{"formula": "K2Mg2SbP", "sg": "#11", "case": "m/n superlattice, m = 2, n = 2", "xc": "r²SCAN", "volume [Å3/atom]": 28.5}
{"formula": "LiIBr2", "sg": "C2/m", "xc": "PBEsol", "volume [Å3/atom]": 30.3}